Simulation summary

LAK with a full core hole on r²SCAN geometries gives an O atom (neighbours Ga at 1.81 Å (which has 4 O), Ga at 1.94 Å (5 O), In at 2.07 Å (5 O)) in InGaZnO₄ in the amorphous state (defect-free, quenched sample 6, 1 eV broadening, energy scale calibrated to ZnO's measured peak) (remark: not checked against measurements; a learned potential made the glass) a X-ray absorption cross-section σ at O K-edge peak 1 of 4 of 1.02 Mb, a σ_peak (O K-edge, 2nd of 4 peaks) of 0.68 Mb, a σ_abs at the 3rd of 4 O K-edge peaks of 0.72 Mb and an O K-edge absorption cross section at the 4th of 4 peaks of 0.54 Mb.